[r2SCAN] tetragonal Cu2S, (001) slab, film thickness 10.4 Å: average nearest-neighbor distance = 2.229 angstrom, extent of the slab's atomic coordinates along the surface normal = 9.154 angstrom, closest atom–atom distance = 2.115 angstrom
[PBEsol] NaBiS2 in R-3m, (11-20) surface, 6.1 Å film: average nearest-neighbor distance = 2.757 angstrom, extent of the slab's atomic coordinates along the surface normal = 3.861 angstrom, closest atom–atom distance = 2.693 angstrom
[PBEsol] Mn1 N2 Si1 in Pna2_1, Ga_Si center, substituted fraction x = 1/8 (remark: doubtful: it includes the strain energy of another functional's geometry): substitutional energy = 2.4 eV
[PBE] TaMoN2 in P-3m1, (10-10) surface, 10.0 Å film: workfunction = 4.2 eV